Simulation summary

A (110)-oriented film of TiRu2Ge (ca. 8 Å thick, outermost germanium exchanged for tin) was studied in GGA-PBEsol, where its mean nearest-neighbor separation equals 2.554 Å, its thickness d from the bottommost to the topmost atom equals 7.223 Å and its nearest-neighbor distance between a substituted site and the rest of the film equals 2.662 Å.
Within LDA, a substitutional copper impurity at the silver site (Cu(Ag)) in Pd5Au4Ag2 in P-1 (1/6 substitution) is found to have a density of electronic states g(E) within roughly 0.4 eV on either side of the Fermi level of 0.684 states/eV per atom.
CaLa3In8 in R3m was studied in MACE-MPA-0 (machine-learned potential), where its bulk modulus equals 43 GPa.
The (10-10) surface plane of In5Bi in R32 (slab thickness = 9.9 Å) was studied in LDA (remark: doubtful: the cells may differ in a second way, such as a distortion that only some of them made, so their differences needn't come from the stated change), where its density of electronic states g(E) within roughly 0.2 eV on either side of the Fermi level equals 0.381 states/eV per atom.
Within GGA-PBEsol, a neutral Ti vacancy (site 2 of 2) in Ti3NbGe8 in C222 (24-atom cell) is found to have a density of electronic states g(E) within roughly 0.4 eV on either side of the Fermi level of 0.422 states/eV per atom.
Within r²SCAN, the (11-20) surface plane of Ti4AuGaC2 in P-6m2 (slab thickness = 7.6 Å) is found to have a density of electronic states g(E) within roughly 0.2 eV on either side of the Fermi level of 0.636 states/eV per atom.
A neutral yttrium monovacancy (V(Y)) (6-fold site) in YNi2Al3 in P6/mmm (36-atom host supercell, chemical potentials taken from the elemental phases) was studied in r2SCAN+SOC, where its formation energy E_f equals 3.7 eV.
A neutral magnesium monovacancy (V(Mg)) in MgRuSi4 in Fmmm (24-atom supercell) was studied in r2SCAN+rVV10, where its density of electronic states g(E) within roughly 0.4 eV on either side of the Fermi level equals 0.198 states/eV per atom.